Calculated properties

HSE06@PBE gives a sheet of WMo3O12 (+1% biaxial strain in its plane) (remark: doubtful) an ionization potential of 9.8 eV. MACE-MPA-0 (machine-learned potential) predicts that GaGeSiO6 [P2] has an enthalpy of formation of -2.0 eV per atom. PBEsol gives Bi2FeAlO6 [R3] (+3.38% shear strain between [0001] and [11-20]) a theoretical bandgap energy of 0.7 eV. PBEsol gives Hf8Al4CN3 [No. 164] (biaxially strained by +3% in the (0001) plane) an εzz (z normal to the (0001) plane) of -2.175 %. PW91 gives In2GaAl3N6 [No. 156] an average electron effective mass of 0.32 m_0. PBEsol gives Sr2RuSnO6 [No. 87] (under uniaxial strain of +1.6% in the [001] direction) a total magnetic moment per atom of 0.2 μB/atom. LDA gives VPt2S6 [No. 12] (constrained to the VPt2Se6 lattice) a total magnetic moment per atom of 0.1 μB/atom. PBEsol predicts that Na5InS4 [No. 11] has a V/N of 23 A^3/atom. revPBE gives NaCd [Pmmn] (+2.4% uniaxial strain along [100]) a density of electronic states g(E) within roughly 0.2 eV on either side of the Fermi level of 0.400 states/eV per atom. PBE gives ZnWO4 [P2/c] an enthalpy of formation of -1.9 eV per atom. In experiments on it, the formation enthalpy is -1235 kJ/mol (298 K). PBE+U gives CrFe3V4O16 [No. 5] an enthalpy of formation of -2.1 eV per atom. LDA gives MnPdPtNi [No. 47] (at 16 GPa) a total magnetic moment per atom of 1.1 μB/atom.